Calculated properties

compound  symmetry  system  method  remark  result
zircon-type HfSiO$_{4}$  -  Si-Si pair (Si$_\text{Hf}$–Si$_\text{Hf}$), charge +1, spin 1/2, about C1 symmetry, nucleus: Hf with 8 O at 1.98 to 2.35 Å, 2.35 Å from the atom with the most spin  HSE06  the isotropic part lacks core polarization  ¹⁷⁷Hf isotropic hyperfine parameter a$_{iso}$ -12.0 MHz; ¹⁷⁷Hf anisotropic hyperfine parameter b (A∥ = a + 2b) -0.48 MHz
3C-SiC  F-43m  vanadium (V, which isn't a vacancy) on Si's site, 3C polytype, charge 0, spin 1/2, about D2d symmetry, nucleus: C with 4 Si at 1.88 to 1.89 Å, 4.75 Å from the atom with the most spin, mean of 4 alike  DD-PBE0 on HSE06 geometries  -  isotropic HFCC for ¹³C -0.78 MHz; dipolar part of the ¹³C hyperfine interaction, (A∥ − A$_{iso}$)/2 -0.07 MHz; Voronoi spin population of the atom -0.002 electrons
cubic SrTiO$_{3}$  -  C substitutional on O  r2SCAN with HSE06 band edges  a charge may not be stable; a further charge may be stable  highest stable charge state 6 e
hydroxylated α-cristobalite SiO$_{2}$(101) (single silanols, 4.9 OH/nm²)  -  C atom (in C6H18ClGaSbSi2; bonded to 3 H and Si; one of 6 alike) of the adsorbed product of the step O-GaCl2* + Sb(SiMe3)3 → O-GaCl(Sb(SiMe3)2)* + SiMe3Cl (earlier: GaCl3 monomer binds at O-H and loses Cl as HCl), at a coverage of 0.61/nm²  PBEsol ΔSCF on r2SCAN+rVV10 geometries  not checked against measurements; the product may have lower forms; less sure, as electrons probably drifted into a level that the hole pulls down  core-level C 1s binding-energy shift (relative to C bonded to 3 H and Si in gaseous Sb(SiMe3)3) 0.09 eV
β-Ga$_{2}$O$_{3}$  C2/m  Tc substitutional on Ga, charge +2, spin 1, on the Ga site with 6 O at a mean 2.00 Å, about C1 symmetry, nucleus: Ga with 6 O at 1.91 to 2.16 Å, 3.14 Å from the atom with the most spin  DD-PBE0 on HSE06 geometries  -  C$_{Q}$(⁶⁹Ga) 14.1 MHz; Voronoi spin population of the atom 0.008 electrons
amorphous In-Ga-O with In:Ga = 3:1  -  O atom (neighbours In at 2.05 Å (which has 5 O), In at 2.06 Å (5 O), In at 2.10 Å (6 O)), defect-free quenched configuration #7, spectral broadening 1 eV, measured ZnO peak used as the energy calibration standard  LAK with a full core hole on r2SCAN geometries  such values missed their lab check; a learned potential made the glass  O K-edge onset energy (σ = 0.25 Mb) 531.17 eV; O K-edge XAS centroid (528–548 eV) 538.38 eV; location of the 1st of 3 maxima in the O K-edge absorption cross-section 533.0 eV; absorption peak position E$_{peak}$ at the O K edge (peak 2 of 3) 540.7 eV; O K-edge XANES peak position (peak 3 of 3) 545.3 eV
H loss from adsorbed HCHO to give HCO* and H* on Ru(0001) after preadsorption of 1.9 C5H5 per nm²  -  slab area 1.59 × 10⁻¹⁴ cm² per cell  rev-vdW-DF2  this method missed its lab check on clean surfaces' barriers; any barrier to entering the layer is left out; a reactant or product has no intact minimum  apparent activation energy relative to the gas-phase reactant -1.26 eV
Ni$_{3}$Si  Pm$\bar{3}$m  Ag substitutional on Ni, chemical potentials bounded by the elemental phases or spontaneous vacancy formation, competing compounds not considered  RPBE on r2SCAN geometries  not checked against measurements  solution energy of Ag under Ni-rich conditions, relative to bulk Ag 1.78 eV; solution energy of Ag under Si-rich conditions, relative to bulk Ag 1.22 eV
clean Pd(111)  -  C atom (in CH3Ga; bonded to 3 H and Ga) of reacted GaMe3 (split into CH3Ga (on Pd) and 2 × CH3 (on Pd)), at a coverage of 0.95/nm²  r2SCAN ΔSCF on r2SCAN+rVV10 geometries  not checked against measurements; other products may be lower  chemical shift ΔE$_{b}$ of the C 1s core level, vacuum-referenced by adding the adsorbate-free surface's work function, relative to C bound to 3 H and Ga in an isolated Ga(CH3)3 molecule -0.74 eV; initial-state part of the C 1s shift (relative to C bonded to 3 H and Ga in gaseous GaMe3, after adding the adsorbate-free surface's work function) 1.51 eV; final-state (screening) part of the C 1s shift (relative to C bonded to 3 H and Ga in gaseous GaMe3, after adding the adsorbate-free surface's work function) -2.25 eV
solid Zr2(C8H13O3)2(OiPr)6 (C8H13O3 has SMILES CC([O-])=CC(=O)OC(C)(C)C)  -  molecular solid crystallizing in P$\bar{1}$, primitive cell containing 2 formula units  r2SCAN+rVV10//rev-vdW-DF2  the same calculation in rev-vdW-DF2 missed its lab check on differences between like compounds; melting and decomposition are ignored; a very soft mode may overstate the entropy and pressure  decadic logarithm of the saturation pressure p$_{sat}$ in Pa at 125 °C -2.1; decadic logarithm of the saturation pressure p$_{sat}$ in Pa at 175 °C 0.7
H$_{2}$PO$_{4}$⁻ attack in water that opens the Si(OH)$_{2}$O(SiH$_{2}$O) ring (a cluster mimicking strained SiO$_{2}$) at the Si–O bond of Si(OH)$_{2}$-O  -  microsolvated by 3 extra waters, 1 mol/L etchant, associative route  ωB97M-V/C-PCM//B3LYP-D4  this method missed its lab check  Gibbs free energy of the reactant complex relative to the separated reactants at 25 °C -8.8 kJ mol⁻¹; relative Gibbs energy of TS1 (Si-O formation, 25 °C, separated reactants taken as zero) -3.6 kJ mol⁻¹; G(adduct intermediate) − G(separated reactants) at 25 °C -24.4 kJ mol⁻¹; ΔG(isolated reactants → transition state 2) for cleavage of the Si–O bond at 25 °C -19.0 kJ mol⁻¹; G$_{rel}$ of the product complex (25 °C, reference: infinitely separated reactants) -104.8 kJ mol⁻¹
a free-standing (001) film of 6 cation layers cut from θ (C2/m) Al2O3  -  indexed on a 11.8 × 2.9 × 5.6 Å cell, in-plane lattice relaxed, with areas as cut, bare  PBEsol on r2SCAN+rVV10 geometries  not checked against measurements  surface energy σ (mean of both faces) 1.89 J/m^2